DFT results

RPBE at r2SCAN's lattice predicts that N on Si's site in β-Si3N4 in P63/m (charge 0, C1 symmetry) (remark: further local modes may be missing) has a mean distance from N to 3 N neighbours (for the defect's N) of 1.452 Å.